DFT results

SiH2Cl* → SiHCl* + H* on Mo(111) was studied in harmonic transition-state theory on RPBE//rev-vdW-DF2 (remark: only an estimate, as no saddle converged; a reactant or product has no intact minimum; further bonds break past the saddle), where its log10(k1/s⁻¹), forward step, T = 200 °C equals 11.4, its log10(k1/s⁻¹), forward step, T = 300 °C equals 11.7 and its log10(k1/s⁻¹), forward step, T = 400 °C equals 12.0.

*CH3C(O)O + *O → *CH2C(O)O + *OH on Ru(10-15) was studied in harmonic transition-state theory on r²SCAN+rVV10//rev-vdW-DF2 (remark: the same calculation in rev-vdW-DF2 missed its lab check on barriers; the barrier may be too low, as DFT didn't follow the whole path), where its log₁₀(k1/s⁻¹), forward step, per site with θ = 1 for each adsorbed reactant, T = 200 °C equals -6.7, its log₁₀(k1/s⁻¹), forward step, per site with θ = 1 for each adsorbed reactant, T = 300 °C equals -3.6, its log₁₀(k1/s⁻¹), forward step, per site with θ = 1 for each adsorbed reactant, T = 400 °C equals -1.3 and its common logarithm of the rate constant of the back reaction in s⁻¹ per site, at 300 °C and unit coverages equals 1.7.